Computed values

1. MgO (space group Fm-3m), Pt on Mg's site, charge +2: PBEsol d(Pt–O) for the 6 closest O atoms 2.04 Å, stretching force constant between platinum and each of its 6 nearest oxygen atoms 12.3 eV/Å²